When the (11-20) surface of CdZn₃Te₄ (R3m) (8.7-Å-thick slab) is calculated with r²SCAN, the electron affinity χ is 3.34 eV.

We ran PET-MAD-S 1.6 (machine-learned potential) on the (0001) surface of Au₂Ga₂Sn (P6₃/mmc) (12.8-Å-thick slab) and found that its specific surface energy is 0.76 J/m².